{"compound": "VP₂O₇", "space_group": "No. 4", "method": "HSE06", "calculated least direct gap [eV]": 2.79}
{"compound": "Li3PmHo2Te6", "space_group": "C2/m", "method": "r²SCAN+rVV10", "mean electron mass [m_e]": 0.39}
{"compound": "In2HfF6", "space_group": "C2/m", "method": "r²SCAN+rVV10", "electron mass (at 9° from a) [m_e]": 0.90, "electron mass (at 9° from the normal to the ab plane) [m_e]": 1.5, "electron mass (along b) [m_e]": 4.8}
{"compound": "Ba4AgSb3O12", "space_group": "Im-3m", "method": "r²SCAN", "calculated band gap with spin-orbit coupling [eV]": 0.40}
{"compound": "Na2CaNpF8", "space_group": "I-4m2", "method": "r²SCAN+U", "sizes of spin moments (with spin-orbit coupling, Np) [μB]": 2.52, "net spin moment (with spin-orbit coupling) [μB per formula unit]": 2.88}
{"compound": "Sc₆Cu₅Au", "space_group": "No. 65", "method": "r²SCAN", "resistivity times mean free path along worst axis [×10⁻¹⁶ Ω m²]": 13.5}
{"compound": "CsFeP₂O₇", "space_group": "No. 14", "method": "r²SCAN+U shifted to the HSE06 gap", "refractive index at 589 nm (at 25° from a)": 1.71, "refractive index at 589 nm (at 40° from c)": 1.75, "refractive index at 589 nm (along b)": 1.75}
{"compound": "K2NiMo2O8", "space_group": "Cmce", "method": "r²SCAN+U", "gap slope with pressure [meV/GPa]": -47.9, "calculated gap slope with log volume [eV]": 2.00, "calculated least direct gap slope with log volume [eV]": 2.00, "log moment slope with log volume": 0.00, "hydrostatic bulk modulus [GPa]": 41.7}
{"compound": "AcTeCl", "space_group": "No. 129", "method": "r²SCAN+rVV10", "field gradient Vzz (Ac) [×10²¹ V/m²]": -3.44, "field gradient's asymmetry (Ac)": 0.00, "field gradient Vzz (Te) [×10²¹ V/m²]": -9.31, "field gradient's asymmetry (Te)": 0.00, "field gradient Vzz (Cl) [×10²¹ V/m²]": 3.68, "field gradient's asymmetry (Cl)": 0.00}
{"compound": "Sc2HfIn", "space_group": "P21/m", "method": "r²SCAN", "magnetisation [T]": 0.14, "spin polarisation at Fermi level [%]": 19}
{"compound": "AmOS", "space_group": "Cmce", "method": "r²SCAN", "mean Bader basin volume (Am) [Å³]": 18.2, "mean Bader basin volume (O) [Å³]": 13.3, "mean Bader basin volume (S) [Å³]": 21.8}
{"compound": "La2CBr2", "space_group": "R-3m", "method": "r²SCAN+rVV10", "nearest neighbours (La–C) [Å]": 2.75, "nearest neighbours (La–Br) [Å]": 3.06}
{"compound": "WMo5", "space_group": "C2/m", "method": "r²SCAN", "energy of formation [eV/atom]": 0.00}
{"compound": "Th5Pb4", "space_group": "P63/mcm", "method": "r²SCAN", "volume [Å³/atom]": 30.9}
{"compound": "Ti₃PdZn₄", "space_group": "No. 123", "method": "r²SCAN", "states at the Fermi level [per eV per atom]": 0.39}
{"compound": "C₉H₃F₅O₂", "space_group": "No. 2", "method": "r²SCAN+rVV10", "electrons per atom (filled shells, C 2p)": 2.4, "band centre from the valence band top (filled shells, C 2p) [eV]": -5.46, "electrons per atom (filled shells, H 1s)": 0.6, "band centre from the valence band top (filled shells, H 1s) [eV]": -6.01, "electrons per atom (filled shells, O 2p)": 4.6, "band centre from the valence band top (filled shells, O 2p) [eV]": -3.75}